Computed values

- HfSi5N8 (space group R-3m, no. 166): GGA-PBEsol directionally averaged hole effective mass (harmonic mean) 0.614 m_e